- Ta7W (space group No. 229): PET-OMAD-S (machine-learned potential) ΔH_mix from the Im-3m end members W and Ta -3.052 meV/atom, Poisson's ratio (Hill) 0.437, v_L (polycrystal) 3.561 km s⁻¹, transverse sound velocity v_t of the polycrystalline aggregate 1.194 km s⁻¹, Debye temperature Θ_D from the average sound velocity 156.2 K